Computed values

Within AM05, AgAlBaF6 (space group #149) (at p = 1.5 GPa) is found to have a calculated band gap of 3.2 eV.

CGaTa2 (space group #166) was studied in HSE12s, where its calculated band gap equals 0.0 eV.

Within HISS, Co4Ge2Si2V3 (space group #71) is found to have a calculated band gap of 0.0 eV.

SnSi5N8 (space group Pm) (+2.25% shear strain between [010] and [001]) was studied in DD-RSH-CAM (remark: doubtful: differences from other cells or methods may come from unequal k-meshes, smearings or other settings), where its calculated band gap equals 5.5 eV.

Within HISS, Ge6SSe6Sn (space group #160) is found to have a calculated band gap of 0.3 eV.

CuRh3Zn4 (space group #63) was studied in r2SCAN, where its calculated band gap equals 0.0 eV.

Within DD-RSH-CAM, HgIInTe (space group #156) (-1.6% equibiaxial strain in (0001)) is found to have a calculated band gap of 2.0 eV.

AlIn4N4Sb (space group #160) (+2% equibiaxial strain in (0001)) was studied in LDA, where its calculated band gap equals 0.0 eV.

C7H8N4S (space group #4) (at p = 1 GPa) was studied in TM, where its calculated band gap equals 2.6 eV.

CS2 (space group #64) was studied in DSH, where its calculated band gap equals 6.0 eV.

Cd3Hg2Se6Zn (space group #156) was studied in LDA, where its calculated band gap equals 0.0 eV.

Within HISS, Co8MoNb2Ta (space group #156) (at p = 2.5 GPa) (remark: doubtful: the cell isn't fully relaxed) is found to have a calculated band gap of 0.0 eV.